DFT results

formula	space group	system	theory	remark	result	lab value
BaBi4O9	Cmc21	-	r2SCAN meta-GGA	-	density ρ 8.37 g/cm³; energy relative to the most stable decomposition products 49 meV per atom; E_coh per atom 4.00 eV per atom; total DOS at the Fermi energy 0.18 per eV per atom	-
orthorhombic Ca₂ZrO₄	Pbam, no. 55	F interstitial	r²SCAN, against HSE06's band edges	-	E_C − E_D 4.16 eV; defect acceptor level above the valence band edge 1.30 eV; ionization energy of the deepest defect level, measured from the nearer band edge 1.30 eV	-
cubic HoThCo₄	F4̄3m, no. 216	-	r2SCAN meta-GGA	-	volume per atom 15.6 Å³ per atom	-
realgar (tetraarsenic tetrasulfide)	P2₁/c, no. 14	substitutional Ge on the As site	r²SCAN+rVV10, against HSE06's band edges	-	E_C − E_D 2.11 eV; defect acceptor level above the valence band edge 0.89 eV; ionization energy of the deepest defect level, measured from the nearer band edge 0.89 eV; peak emission energy E_em of the defect 1.18 eV; classical carrier capture barrier ΔE_b 1.85 eV	-
Hg2BeTe3	Cmc21	-	r²SCAN+rVV10	-	shear modulus of elasticity 20 GPa; E 52 GPa	-
trigonal Na₂Zn₂Mo₂O₉	P3̄c1, no. 165	-	HSE06 hybrid DFT	-	computed energy band gap 3.79 eV	-
cubic BaSrCaMoO₆	F4̄3m, no. 216	-	r²SCAN+rVV10	-	net magnetic moment μ 0.00 μ_B/atom	-
α-NbO2	I41/a	-	r2SCAN meta-GGA	-	shear modulus of elasticity 91 GPa; E 242 GPa	shear modulus = 97.19 GPa (tetragonal, 296 K, Hill average from single-crystal constants, ultrasonic pulse)
tetragonal Th₂Hg (112)	I4/mcm, no. 140	-	r2SCAN meta-GGA	-	surface energy 1.11 J m-2	-
orthorhombic Ti₃PtC (100)	Imma, no. 74	-	r2SCAN meta-GGA	-	electron work function 2.92 eV	-
monoclinic Sc₂Zr	C2/m, no. 12	-	r2SCAN meta-GGA	-	particle elongation (Gibbs–Wulff construction) 1.02; flatness of the Wulff construction 1.08; Wulff area fraction of the main facet family 18.2 %; weighted surface energy of the Wulff shape 1.40 J m-2; nanoparticle formation energy (size 5 nm) 0.265 eV per atom; Wulff crystal sphericity 0.95	-
tetragonal Hf₂ReB₂ (211)	P4/mbm, no. 127	-	r2SCAN meta-GGA	-	electron work function 4.06 eV	-
B2 LiPd (110)	-	-	GGA-PBEsol	-	electron work function 3.97 eV	-
tetragonal BaPdGa₂Ge	I4mm, no. 107	-	r2SCAN meta-GGA	-	bulk elastic modulus 68 GPa	-
tetragonal TmAu₄	I4/m, no. 87	-	r2SCAN meta-GGA	4f moments left out	net magnetic moment μ 0.00 μ_B/atom	-
hexagonal Y₂Zn₂Te	P6̄m2, no. 187	-	r2SCAN meta-GGA	-	density ρ 5.94 g/cm³; energy relative to the most stable decomposition products -2 meV per atom; E_coh per atom 3.60 eV per atom; total DOS at the Fermi energy 0.57 per eV per atom	-